First-principles data

MoOSe (P2₁3) was studied in GGA-PBEsol, where its average DOS within approximately ±0.4 eV of the Fermi level equals 0.858 states/eV per atom.
Within r²SCAN, V₂CN (P3̄m1) (without spin polarization) is found to have an average DOS within approximately ±0.4 eV of the Fermi level of 0.673 states/eV per atom.
AuCu2Sn3 (Cm) (+1.5% biaxial strain in the (001) plane) was studied in GGA-PBE, where its average DOS within approximately ±0.4 eV of the Fermi level equals 0.386 states/eV per atom, its E(ε) − E(0) equals 2.889 meV atom⁻¹ and its mean in-plane stress σ∥ (positive = tensile) equals 1.526 GPa.
Ga₃Al₃N₅P (P3m1) (under uniaxial strain of +1% in the [11̄00] direction) was studied in GGA-PBE, where its average DOS within approximately ±0.4 eV of the Fermi level equals 0.051 states/eV per atom, its E(ε) − E(0) equals 0.861 meV atom⁻¹ and its tension-positive uniaxial stress equals 2.278 GPa.
Within vdW-DF-cx, WIrO₄ (Pmmm) (under uniaxial strain of -1% in the [100] direction) is found to have an average DOS within approximately ±0.4 eV of the Fermi level of 0.473 states/eV per atom.
Co2Si (Fm-3m) (spins alternating (001) planes) was studied in r²SCAN (remark: doubtful), where its average DOS within approximately ±0.4 eV of the Fermi level equals 1.156 states/eV per atom.
Within r²SCAN, antiperovskite Mn₃GaC (Pm3̄m) (ferromagnetic (111) planes stacked antiferromagnetically) is found to have an average DOS within approximately ±0.4 eV of the Fermi level of 0.759 states/eV per atom and a largest on-site spin moment of 2.423 μ_B. In experiments on Mn3GaC (cubic, Pm-3m), the ordered moment is 1.8 μB (for Mn, 4.2 K).
W₃ZrS₄Se₄ (P6̄m2) (-2.4% equibiaxial strain in (0001)) was studied in GGA-PBEsol, where its average DOS within approximately ±0.4 eV of the Fermi level equals 0.283 states/eV per atom.